First-principles data

compound	symmetry	case	theory	calculated lowest direct bandgap [eV]
monoclinic BaK₂GeO₄	C2	keeping the K₂PbGeO₄ lattice	LAK	3.563